{"formula": "C3OsTa6", "sg": "P63/mmc, #194", "xc": "DFT (PBE)", "formation energy [eV per atom]": -0.52}
{"formula": "B2Ca3Li10O11", "sg": "C2/m, #12", "xc": "DFT (r2SCAN)", "formation energy [eV per atom]": -2.45}
{"formula": "Ca2Lu2S5", "sg": "Amm2, #38", "xc": "r²SCAN+rVV10", "formation energy [eV per atom]": -2.36}
{"formula": "CeCs3F6", "sg": "Fm-3m, #225", "xc": "DFT (r2SCAN)", "formation energy [eV per atom]": -3.45}